Computed values

Crystal  Space group  Functional  Result
Ra₂CeUO₆  Fm-3m  HSE06  theoretical electronic band gap 2.7 eV
RaAsH  R3m  r²SCAN+rVV10  arsenic 4s occupation number per atom 1.7; As 4s-band center vs. VBM (occupied states) -9.66 eV; arsenic 4p occupation number per atom 4.5; As 4p-band center vs. VBM (occupied states) -1.53 eV; hydrogen 1s occupation number per atom 1.0; H 1s-band center vs. VBM (occupied states) -5.88 eV
AgSc₅Se₈  F-43m  r²SCAN+rVV10  bulk-to-shear modulus ratio 3.78; longitudinal acoustic velocity 4.44 km/s; shear wave velocity 1.96 km/s; Debye-averaged speed of sound 2.22 km/s; Debye characteristic temperature 226 K; glass limit of κ_lat 0.54 W/(m·K)
Pb2MgTeO8  Cmmm  r2SCAN  closest Te–O contact distance 1.92 Å; closest Mg–O contact distance 2.01 Å; closest Pb–O contact distance 2.11 Å